{"compound": "SrLaNO", "space_group": "R3m", "method": "MACE-MPA-0+D3(BJ) (machine-learned potential)", "formation enthalpy [eV atom⁻¹]": -2.22}
{"compound": "strontium iron ruthenium oxide (Sr2FeRuO6)", "space_group": "Fm-3m", "method": "LAK", "remark": "doubtful: it includes the strain energy of another functional's geometry", "formation enthalpy [eV atom⁻¹]": -2.32}
{"compound": "intermetallic NbIn", "space_group": "R-3m", "method": "DFT (LDA)", "remark": "doubtful: it includes the strain energy of another functional's geometry", "formation enthalpy [eV atom⁻¹]": 0.24}
{"compound": "chalcopyrite MgSiP2", "space_group": "I-42d", "method": "DFT-PBEsol", "formation enthalpy [eV atom⁻¹]": -0.42}
{"compound": "zircon ScVO4", "method": "vdW-DF-cx", "remark": "doubtful: it includes the strain energy of another functional's geometry", "formation enthalpy [eV atom⁻¹]": -3.14}
{"compound": "MgCdTeSe", "space_group": "P4/mmm", "system": "1/1 superlattice", "method": "DFT-HSE06", "remark": "doubtful: it includes the strain energy of another functional's geometry", "formation enthalpy [eV atom⁻¹]": -0.77}
{"compound": "cesium barium antimonide (CsBaSb)", "space_group": "P6_3/mmc", "method": "DFT-PBEsol", "formation enthalpy [eV atom⁻¹]": -0.80}
{"compound": "PbMgSeTe", "space_group": "P6_3mc", "method": "PET-OMat-S (machine-learned potential)", "formation enthalpy [eV atom⁻¹]": -0.69}
{"compound": "gold indium bismuth antimonide (Au3InBiSb)", "space_group": "Cmme", "system": "2/2 superlattice", "method": "DFT-r2SCAN", "formation enthalpy [eV atom⁻¹]": -0.07}
{"compound": "intermetallic Hf2Ga", "space_group": "I4/mcm", "method": "DFT-PBEsol", "formation enthalpy [eV atom⁻¹]": -0.42}
{"compound": "fluorite-type PtIn2", "method": "BLYP", "remark": "doubtful: it includes the strain energy of another functional's geometry", "formation enthalpy [eV atom⁻¹]": -0.38}
{"compound": "indium bismuth telluride (InBiTe2)", "space_group": "R-3m", "method": "DFT-HSE06", "formation enthalpy [eV atom⁻¹]": -0.28}
{"compound": "Fe2CoPdNi4", "space_group": "P4/mmm", "system": "1 + 1 superlattice", "method": "DFT-PBEsol", "formation enthalpy [eV atom⁻¹]": -0.04}
{"compound": "Pd2Pt2SiGe", "space_group": "P3m1", "system": "2/2 superlattice", "method": "OFR2", "remark": "doubtful: it includes the strain energy of another functional's geometry", "formation enthalpy [eV atom⁻¹]": -0.56}
{"compound": "yttrium cadmium nitride (Y3CdN)", "space_group": "P4/mmm", "method": "DFT-PBEsol", "formation enthalpy [eV atom⁻¹]": -0.82}
{"compound": "BaPbZn2Sb2F2", "space_group": "P4mm", "system": "1/1 superlattice", "method": "optPBE-vdW", "remark": "doubtful: it includes the strain energy of another functional's geometry", "formation enthalpy [eV atom⁻¹]": -1.41}